First-principles data

r2SCAN+rVV10 run on Sr3CaSiI4 in C2/m finished: density ρ = 3.94 g/cm3, ΔE vs. competing phases = 40 meV atom⁻¹, atomisation energy per atom = 3.53 eV atom⁻¹